Simulation summary

compound	space group	system	method	remark	result
V7Mo	No. 139	-	OFR2	-	near-Fermi-level density of states (DOS, window half-width ≈ 0.2 eV) 1.558 states/eV per atom
CuAu-ordered GaAlAs2	P-4m2	at 8 GPa	DFT-r2SCAN	-	unit-cell parameter a 3.898 Å; lattice parameter c 5.500 Å; crystal density 4.898 g cm⁻³; mean nearest-neighbour (NN) spacing 2.384 Å; shortest Al nearest-neighbour distance 2.383 Å; maximum first-shell Al–neighbour separation r_max 2.383 Å
RuPt	P4/mmm	+2.25% shear strain between [100] and [001]	DFT-r2SCAN	-	near-Fermi-level density of states (DOS, window half-width ≈ 0.2 eV) 1.357 states/eV per atom; Fermi-surface average of vF 4.995 10⁵ m/s; strain-induced change in total energy 4.789 meV atom⁻¹; shear stress component 4.705 GPa
YRhCuSi2	I-4m2	on the lattice of YAuCuSi2	DFT-r2SCAN	-	ρλ along the c-axis 8.039 10⁻¹⁶ Ω m²
Zr2S3Te	No. 156	constrained to the Pt2S3Te lattice	r²SCAN+D3(BJ)	-	near-Fermi-level density of states (DOS, window half-width ≈ 0.2 eV) 0.189 states/eV per atom
MgCd2Se2Te	No. 8	-	DFT-PBEsol	-	frequency of the highest optical mode at Γ in the computed cell 276.5 1/cm
BaNiGe	No. 62	-	DFT-PBEsol	-	ΔEf -0.5 eV atom⁻¹
K3F2Br	No. 71	uniaxial strain ε = +1.5% along [100]	r²SCAN+rVV10	-	average volume per atom 25 A^3/atom
InGaNBi	No. 6	-	DFT-PBEsol	-	near-Fermi-level density of states (DOS, window half-width ≈ 0.2 eV) 0.213 states/eV per atom
Li2HOCl	P4mm	-	rVV10	doubtful	directional harmonic mean hole mass ⟨1/mh*⟩⁻¹ 1.484 m₀
SrLaO4	No. 8	(100)-plane biaxial strain: +2.25%	DFT-PBEsol	-	average volume per atom 16 A^3/atom
inverse Heusler Mn2RuSn	F-43m	-1% biaxial strain in the (111) plane	BEEF-vdW	-	near-Fermi-level density of states (DOS, window half-width ≈ 0.2 eV) 1.024 states/eV per atom; Fermi-surface average of vF 2.023 10⁵ m/s; spin polarization near the Fermi level -52.13 %; maximum site-projected spin moment 3.445 μB